Y2Sc2Cu4O4Te3Se (I4mm) by r2SCAN meta-GGA (remark: doubtful: the cell and its end members may not have kept one structure) => energy of mixing from YScCu2O2Se2 and YScCu2O2Te2 in the P4mm structure 8.875 meV/atom